DFT results

HfZrO4 (Pc), Al on Zr's site next to a vacancy of O, polar orthorhombic phase, Hf and Zr in alternate (001) planes, charge +1, on the O site with 2 Zr at 2.04 to 2.16 Å and 1 Hf at 2.13 Å, atom: Hf with 6 O at 2.01 to 2.15 Å, 2.3 Å from the defect; PBEsol ΔSCF on r²SCAN geometries (remark: such values missed their lab check, which had only other elements; the frozen core may make Hf's shifts 10 to 20% too large); ΔBE(Hf 4f) vs. defect-free bulk 0.25 eV
zircon-type HfSiO4, point defect F_O, charge +1, atom: Hf with 7 O at 2.03 to 2.29 Å and 1 F at 2.28 Å, 2.3 Å from the defect; HSE06 ΔSCF on r²SCAN geometries (remark: such values missed their lab check, which had only other elements; the frozen core may make Hf's shifts 10 to 20% too large); ΔBE(Hf 4f) vs. defect-free bulk 0.60 eV
TiN(001)/a-HfO2/TiN(001) stack with 5.2 extra O atoms per nm², Hf atom (bonded to 7 O at 2.02 to 2.54 Å; 3.4 Å into the amorphous HfO2 from the electrode's outer plane) in a stack; r²SCAN ΔSCF (remark: atoms' shifts narrowly missed their lab check; one small model of the interface; the stack has a lower, rebuilt form; the shift's zero is unsure by a few tenths of an eV; the frozen core made Hf's shifts 21% too large in test molecules); E_B − ⟨E_B⟩ for Hf 4f (average taken in amorphous HfO2, 3–5.5 Å from the metal) 0.07 eV
monoclinic HfO2, H_i–O_i pair, charge -1, atom: Hf with 8 O at 2.05 to 2.30 Å, 2.2 Å from the defect; r²SCAN ΔSCF (remark: such values missed their lab check, which had only other elements; the frozen core may make Hf's shifts 10 to 20% too large); ΔBE(Hf 4f) vs. defect-free bulk -0.32 eV; initial-state component of the hafnium 4f XPS chemical shift, referenced to the defect-free host -0.28 eV; final-state relaxation contribution to the Hf 4f BE shift from the perfect-lattice value -0.04 eV
amorphous HfO2 MIM capacitor with Pt(111) electrodes, Hf atom (bonded to 7 O at 2.06 to 2.76 Å; 4.0 Å into the amorphous HfO2 from the electrode's outer plane) in a stack; r²SCAN ΔSCF (remark: atoms' shifts narrowly missed their lab check; one small model of the interface; the stack has a lower, rebuilt form; the shift's zero is unsure by a few tenths of an eV; the frozen core made Hf's shifts 21% too large in test molecules); E_B − ⟨E_B⟩ for Hf 4f (average taken in amorphous HfO2, 3–5.5 Å from the metal) -0.01 eV
o-Hf0.5Zr0.5O2(100) on a-SiO2, Hf atom (bonded to 5 O at 1.94 to 2.32 Å and 1 Zr at 3.38 Å; 1.8 Å from the defect's centre; 1.5 Å into the orthorhombic Hf0.5Zr0.5O2 from the interface) at an O vacancy (charge -2; 1.8 Å into the orthorhombic Hf0.5Zr0.5O2 from the interface) in a stack; PBEsol ΔSCF on HSE06 geometries (remark: atoms' shifts narrowly missed their lab check; one small model of the interface; the alloy is an ordered stand-in; the frozen core made Hf's shifts 21% too large in test molecules); core-level Hf 4f binding-energy shift (relative to the mean line inside the orthorhombic Hf0.5Zr0.5O2 without the defect) -1.65 eV; initial-state part of the Hf 4f shift (relative to the mean line inside the orthorhombic Hf0.5Zr0.5O2 without the defect) -1.00 eV; final-state binding-energy shift ΔE_final of Hf 4f w.r.t. the interior average of defect-free o-phase Hf0.5Zr0.5O2 -0.65 eV
orthorhombic HfO2(100) on amorphous Al2O3, Hf atom (bonded to 6 O at 2.01 to 2.14 Å; 1.6 Å into the orthorhombic HfO2 from the interface) in a stack; r²SCAN ΔSCF on HSE06 geometries (remark: atoms' shifts narrowly missed their lab check; one small model of the interface; the frozen core made Hf's shifts 21% too large in test molecules); Hf 4f core-level shift relative to the mean binding energy inside orthorhombic HfO2 -0.29 eV